ZrTiAg (P4/nmm) by PET-OMat-S (machine-learned potential) -> volume per atom 19.4 Å³ per atom
Ba2IrO3 (Immm), (010) surface, 4.0 Å film by r2SCAN -> surface energy γ 0.84 J/m2
Sr₂Zn₃Ga₄Si (P4̄m2), neutral gallium monovacancy (site 3 of 3), supercell size: 30 atoms, reference: pure elements by r2SCAN -> energy of formation 1.12 eV
(1 1 0) Hg₂STe surface (I4̄2d), 4.4 Å thick by N12-SX (remark: doubtful: it includes the strain energy of another functional's geometry) -> surface energy γ 0.05 J/m2
NiFe (P2/m) by PBEsol -> calculated energy band gap 0.00 eV
SrMgSn (Pnma), (001) surface, 17.5 Å film by HSEsol -> calculated minimum direct band gap 0.310 eV
(1 1 0) Pt₅B₂ surface (C2/c), 9.0 Å thick by r2SCAN -> calculated energy band gap 0.00 eV
InSbTe2, sheet by v2-sregTM (remark: doubtful) -> DOS within ~0.4 eV of E_F 0.304 states/eV per atom
(0 0 1) B1 PuSb surface, 9.2 Å thick by PBEsol+SOC -> DOS within ~0.2 eV of E_F 3.696 states/eV per atom, largest on-site spin moment 4.705 μ_B, maximum absolute site-resolved orbital moment m_orb 3.033 μ_B
Ti2Co (I4/mmm), (100) surface, 11.8 Å film by r2SCAN -> magnetization M 0.36 μ_B/atom
CrSnO₄ (I4̄m2) by r2SCAN -> heat of formation -1.87 eV/atom
rhombohedral perovskite LaAlO₃, substitutional mercury on the aluminum site, on 1 of 14 sublattice sites by LDA -> net spin magnetization integrated over the cell 0.999 μ_B, largest on-site spin moment 0.231 μ_B
PtGaSi (F-43m), Cu substituting for Si, 1 in 8 by N12 -> substitutional energy 0.81 eV
H₄MnPO₅F (P1̄), neutral hydrogen monovacancy (site 3 of 4), supercell size: 24 atoms, reference: pure elements by vdW-DF (remark: doubtful: it includes the strain energy of another functional's geometry) -> energy of formation 1.16 eV
Cd₂Zn₃O₅ (R3̄m), substitutional manganese on the zinc site (site 1 of 2), on 1 of 12 sublattice sites by r2SCAN (remark: doubtful: the moment doesn't fit the electron count, so bands are partly filled on this k-mesh) -> net spin magnetization integrated over the cell 4.834 μ_B, largest on-site spin moment 4.258 μ_B
(0 1 0) ZrCuSn surface (Pnma), 8.6 Å thick by LDA (remark: doubtful: it includes the strain energy of another functional's geometry) -> surface energy γ 1.88 J/m2